First-principles data

- RbHS [I4/m]: r2SCAN-L mean atomic volume 22.3 Å3/atom
- CdCu2GeTe4 [I-42m], +1.6% axial strain in the [001] direction: AM05 mean atomic volume 28.4 Å3/atom
- Rb4Br3I [Cmmm]: r2SCAN+SOC mean atomic volume 43.8 Å3/atom
- Al2NP [R3m], at 5 GPa: GGA-PBEsol mean atomic volume 14.3 Å3/atom